Calculated properties

According to r2SCAN, InLu2Si2 (Immm, #71) (on the lattice of Lu2AlSi2) has a density of states within about 0.2 eV of the Fermi level of 0.335 states/eV per atom.
According to HSE06, Hg4PbS5 (I4/mmm, #139) has a density of states within about 0.2 eV of the Fermi level of 0.145 states/eV per atom.
At the TASK level, Co3CuN (Pm-3m) shows a density of states within about 0.2 eV of the Fermi level of 0.456 states/eV per atom, a spin polarisation near the Fermi level of -74.42 % and a largest spin moment on one atom of 1.713 μB.
According to PBEsol, GeNi5Pb (P4/mmm, #123) (on the lattice of Pt5PbGe) has a density of states within about 0.2 eV of the Fermi level of 0.477 states/eV per atom, a shear modulus (Hill average) of 21.71 GPa, a Young's modulus (Hill average) of 53.14 GPa, an elastic constant C11 of 68.32 GPa, an elastic constant C12 of 26.46 GPa and an elastic constant C13 of 12.97 GPa.